With DFT-r2SCAN, we obtain for Y5Sc4Pt4 (I4/m) a Sc local moment of 0.14 μ_B.
With r²SCAN+rVV10, we obtain for Ba2 Ca1 Sr1 Te4 (P2/m, #10) a calculated smallest direct band-gap energy E_g,dir of 1.86 eV and a calculated fundamental gap including spin–orbit effects of 1.58 eV.